AcZnSi in I4₁md, #109, (103) slab by DFT-r2SCAN => surface energy 1.03 J/m2
Ca₃AsO in Pm3̄m, #221, (110) slab by DFT-r2SCAN => surface energy 0.33 J/m2
RaCuN in P4₂/mmc, #131, (100) slab by r2SCAN+rVV10 => surface energy 0.68 J/m2
YPaO4 in I41/amd, (112) surface by r2SCAN+rVV10 => surface energy 1.16 J/m2